Computed values

[HSE06] beta-Ga2O3 [C2/m], Cr on Ga's site, charge 0, spin 3/2, on the Ga site with 6 O at a mean 2.00 Å, about Cs symmetry, nucleus: Ga with 4 O at 1.83 to 1.87 Å, 3.41 Å from the atom with the most spin, mean of 2 alike (remark: the isotropic part lacks core polarization): ⁶⁹Ga principal hyperfine coupling constant (smallest in magnitude) = 5.65 MHz, intermediate-magnitude principal value of the ⁶⁹Ga hyperfine tensor = 5.71 MHz, principal value of A(⁶⁹Ga) with the greatest magnitude = 7.62 MHz
[HSE06] gallium nitride (GaN), N-on-Ga antisite defect (N_{Ga}), charge +1, spin 1/2, about C3v symmetry, nucleus: Ga with 4 N at 1.87 to 1.96 Å, 3.51 Å from the atom with the most spin, mean of 3 alike (remark: the isotropic part lacks core polarization): ⁶⁹Ga principal hyperfine coupling constant (smallest in magnitude) = -27.1 MHz, intermediate-magnitude principal value of the ⁶⁹Ga hyperfine tensor = -27.6 MHz, principal value of A(⁶⁹Ga) with the greatest magnitude = -29.7 MHz
[HSE06] indium gallium zinc oxide (InGaZnO₄) [P2/m, No. 10], pair made of Sn substituting for In and a vacant Zn site (Sn_{In}–Va_{Zn}), Ga and Zn ordered in rows, charge 0, spin 1/2, on the In site with 6 O at a mean 2.19 Å, about C1 symmetry, nucleus: Ga with 5 O at 1.86 to 2.17 Å, 1.89 Å from the atom with the most spin (remark: this charge is never the stable one; the isotropic part lacks core polarization): ⁶⁹Ga principal hyperfine coupling constant (smallest in magnitude) = -97.2 MHz, intermediate-magnitude principal value of the ⁶⁹Ga hyperfine tensor = -99.1 MHz, principal value of A(⁶⁹Ga) with the greatest magnitude = -101 MHz